Simulation summary

## WZ aluminium arsenide
HSE06 results
calculated Eg: 2.4 eV
experimental value: AlAs (F-43m): band gap = 2.17 eV (298 K)

## In2YAlN4 (P3m1)
PET-MAD-S 1.6 (machine-learned potential) results
remark: without LO-TO splitting
highest phonon wavenumber at q = 0 (without LO–TO splitting): 801 cm^-1